Formula  Symmetry  Case  Theory  Remark  Result
calcium metavanadate(101) surface  I4mm, No. 107  -  r2SCAN meta-GGA  -  surface energy 0.4 J m⁻²
K2CdTiSe4  I-42m, No. 121  -  r²SCANh  without LO-TO splitting  highest optical phonon frequency at Γ 324 cm^-1
HgCdS2  P-4m2  -  r²SCAN+rVV10  -  G 14 GPa; elastic modulus (E) 40 GPa
TiReC2  P63/mmc, No. 194  -  DFT (PBEsol)  -  magnetization M 0.0 μB/atom
K4HgNiO4  I41/amd, No. 141  -  HSE06 hybrid DFT  -  highest zone-centre vibrational wavenumber from HSE06, excluding the LO shift 876 cm^-1
Co13Al11  P4/mmm, No. 123  -  Meep, on r²SCAN  -  wire-grid polarisation extinction ratio for 248 nm light 46.3 dB; TM transmittance of the wire-grid polarizer at 248 nm 42 %
half-Heusler niobium iron antimonide(111) surface  -  no spin  r2SCAN meta-GGA  may be polar  surface energy 2.1 J m⁻²
chalcopyrite manganese germanium diphosphide  -  temperature: 300  Boltzmann equation in r²SCAN  -  average phonon broadening relative to mode frequency at 300 K from the BTE with the r2SCAN functional 0.79 %; r2SCAN BTE coherent share of κ_lat at 300 K 1.22 %
AlCr3RhO12  R-3  -  r²SCAN+U  -  atomic volume 14 Å³ per atom
InSi2P  Pmn21  -  r²SCAN+rVV10  -  bulk elastic modulus 81 GPa
lanthanum tantalate  Pbca, No. 61  -  r²SCANh, of the electrons alone, at long wavelengths  -  n_max − n_min 0.055; index of refraction 2.102
SnGeO3  R-3, No. 148  -  HSE06 hybrid DFT  -  ΔEf -1.5 eV per atom
RbCuO  I4/mmm, No. 139  temperature: 300  Boltzmann equation in the hybrid HSE06  -  average lattice thermal conductivity at 300 K (HSE06) 1.48 W m⁻¹ K⁻¹; lowest directional lattice thermal conductivity at 300 K from the Boltzmann transport equation with HSE06 1.47 W m⁻¹ K⁻¹; ratio of maximum to minimum directional lattice thermal conductivity at 300 K from the Boltzmann transport equation with HSE06 1.03; average fractional linewidth Γ/ω at T = 300 K from the HSE06 phonon BTE 4.17 %; wave-like tunneling fraction of κL at 300 K from the Boltzmann transport equation with HSE06 11.87 %
Mg4VO5(10-12) surface  P63/mmc, No. 194  -  r²SCAN+U  may be polar  surface energy 3.0 J m⁻²
As2SeS2  C2/c, No. 15  -  r²SCAN+rVV10  -  G 8 GPa; elastic modulus (E) 22 GPa
PrFeN2(110) surface  Cmcm, No. 63  -  r2SCAN meta-GGA  -  surface energy 1.6 J m⁻²